Calculations on Pd5Cu2Sb [I4/mmm] with r2SCAN yield a shear modulus of 47.8 GPa, a modulus of elasticity of 131 GPa, a Poisson ratio (ν) of 0.37, a ρ_calc of 11 g/cm^3, a B of 168 GPa and a universal anisotropic index of 1.1. With r2SCAN, we obtain for TiCrAl6 [P4/mmm] a shear modulus of 80.0 GPa, a modulus of elasticity of 193 GPa, a Poisson ratio (ν) of 0.21, a ρ_calc of 3.57 g/cm^3, a B of 110 GPa and a universal anisotropic index of 0.08. Calculations on Ni2RhPdSi2 [P4mm] with r2SCAN yield a shear modulus of 79.2 GPa, a modulus of elasticity of 212 GPa, a Poisson ratio (ν) of 0.34, a ρ_calc of 8.64 g/cm^3, a B of 220 GPa and a universal anisotropic index of 1.2. With r2SCAN, we obtain for Ti3VAl2 [P-3m1] a shear modulus of 73.3 GPa, a modulus of elasticity of 181 GPa, a Poisson ratio (ν) of 0.24, a ρ_calc of 4.30 g/cm^3, a B of 115 GPa and a universal anisotropic index of 0.37. With r²SCAN+U, we obtain for Ba4CaMn2MoO12 [R3m] a shear modulus of 28.2 GPa, a modulus of elasticity of 77.3 GPa, a Poisson ratio (ν) of 0.37, a ρ_calc of 5.70 g/cm^3, a B of 101 GPa and a universal anisotropic index of 5.5. With r2SCAN, we obtain for Sr3AuAl3Ge2 [P-62m] a shear modulus of 39.1 GPa, a modulus of elasticity of 95.4 GPa, a Poisson ratio (ν) of 0.22, a ρ_calc of 5.41 g/cm^3, a B of 56.3 GPa and a universal anisotropic index of 0.64. With r2SCAN, we obtain for Cu6CoGeS8 [F-43m] a shear modulus of 28.1 GPa, a modulus of elasticity of 76.0 GPa, a Poisson ratio (ν) of 0.35, a ρ_calc of 4.54 g/cm^3, a B of 86.3 GPa and a universal anisotropic index of 0.65. With r²SCAN+U, we obtain for CaV4O8 [C2/m] a shear modulus of 45.1 GPa, a modulus of elasticity of 116 GPa, a Poisson ratio (ν) of 0.28, a ρ_calc of 3.75 g/cm^3, a B of 81.5 GPa and a universal anisotropic index of 2.3. With r2SCAN, we obtain for Ba2Pt8P [Amm2] a shear modulus of 55.7 GPa, a modulus of elasticity of 148 GPa, a Poisson ratio (ν) of 0.33, a ρ_calc of 14.5 g/cm^3, a B of 142 GPa and a universal anisotropic index of 0.17. With r2SCAN, we obtain for Sc3RuPd2Ga3 [P-62m] a shear modulus of 44.4 GPa, a modulus of elasticity of 119 GPa, a Poisson ratio (ν) of 0.34, a ρ_calc of 7.21 g/cm^3, a B of 122 GPa and a universal anisotropic index of 0.16. In experiments on Rb3BAs2 (C2/c), the density is 3.334 g/cm³ (monoclinic, single crystal, X-ray density). Calculations on Rb3BAs2 [C2/c] with r²SCAN+rVV10 yield a shear modulus of 8.4 GPa, a modulus of elasticity of 21.8 GPa, a Poisson ratio (ν) of 0.30, a ρ_calc of 3.41 g/cm^3, a B of 18.2 GPa and a universal anisotropic index of 0.76. With r2SCAN, we obtain for Li3ScRh2O6 [C2/m] a shear modulus of 60.7 GPa, a modulus of elasticity of 157 GPa, a Poisson ratio (ν) of 0.29, a ρ_calc of 5.35 g/cm^3, a B of 122 GPa and a universal anisotropic index of 0.84. Calculations on Ba2CuZnFe2F14 [C2/c] with r²SCAN+U yield a shear modulus of 22.2 GPa, a modulus of elasticity of 59.4 GPa, a Poisson ratio (ν) of 0.34, a ρ_calc of 4.93 g/cm^3, a B of 60.3 GPa and a universal anisotropic index of 1.1. Calculations on Zn2Ga2O5 [R3m] with r2SCAN yield a shear modulus of 53.0 GPa, a modulus of elasticity of 145 GPa, a Poisson ratio (ν) of 0.37, a ρ_calc of 5.94 g/cm^3, a B of 184 GPa and a universal anisotropic index of 0.69. With r²SCAN+rVV10, we obtain for Nb2NiSe2S4 [C2/m] a shear modulus of 24.6 GPa, a modulus of elasticity of 62.1 GPa, a Poisson ratio (ν) of 0.26, a ρ_calc of 4.95 g/cm^3, a B of 33.1 GPa and a universal anisotropic index of 3.8. With r²SCAN+rVV10, we obtain for Ti2Te3 [P2_1/m] a shear modulus of 31.9 GPa, a modulus of elasticity of 78.7 GPa, a Poisson ratio (ν) of 0.24, a ρ_calc of 6.21 g/cm^3, a B of 49.4 GPa and a universal anisotropic index of 0.23.